Calculated properties

According to r²SCAN, Cs2HgGe in Cmcm, orthorhombic has an ion-clamped dielectric constant (r²SCAN) of 9.94. According to r²SCAN, LiYMgWN4 in Pc has an ion-clamped dielectric constant (r²SCAN) of 5.11.